DFT results

AlTi3C (Pm-3m), neutral vacant aluminum site (Va_{Al}), 35-site supercell / PBEsol / DOS within ~0.4 eV of E_F: 0.722 states/eV per atom
Co (Fm-3m), (001) surface, 14.1 Å film / MEAM (force field) / surface energy σ: 2.28 J/m2 [experiment: Co (Fm-3m): mean surface energy 2.282 J/m² (high temperature, near melting point)]
GaNi2As (Pmn2_1), (100) face, 6.9 Å thick layer / PBEsol (remark: doubtful: it includes the strain energy of another functional's geometry) / surface energy σ: 1.48 J/m2
CrB (Cmcm), (001) surface, 10.1 Å film / PBEsol (remark: doubtful) / mean nearest-neighbor separation: 1.935 Å / slab thickness d between the centres of the outermost atoms: 8.687 Å / minimum atomic pair distance r_min: 1.739 Å
wurtzite InP (P6_3mc), (10-10) face, 7.1 Å thick layer / LDA / surface energy σ: 0.67 J/m2 [experiment: InP (F-43m): surface energy 0.86 J/m² ((110) face, fracture surface energy)]
GeSiO4 (P-421m), (100) surface, 4.3 Å film / HSE06@PBE / VBM depth below vacuum: 10.02 eV
TiHfN2 (Pmmn), (001) face, 18.7 Å thick layer / PBE / mean nearest-neighbor separation: 2.157 Å / slab thickness d between the centres of the outermost atoms: 16.91 Å / minimum atomic pair distance r_min: 2.073 Å
ZrN (P6_3/mmc), (10-10) face, 5.5 Å thick layer / optB86b-vdW / computed energy gap: 0.00 eV [experiment: bulk ZrN (NaCl type, Fm-3m): band gap 0 eV (a metal, no gap)]